(0001)-oriented hexagonal yttrium(III) oxide surface (P-3m1, trigonal), 17.7 Å film by WC => ionization potential 6.34 eV
(001)-oriented anatase-type zirconium oxide surface, 10.8 Å film by DFT (PBE) => ionization potential 5.93 eV
(11-20)-oriented Si4C surface (R3m, rhombohedral), 3.5 Å film by DFT-LDA => ionization potential 5.21 eV
(10-10)-oriented wurtzite cadmium(II) telluride surface (P63mc, hexagonal), 7.9 Å film by DFT (PBEsol) => ionization potential 5.28 eV; vs experiment: CdTe (F-43m): ionisation energy 5.72 eV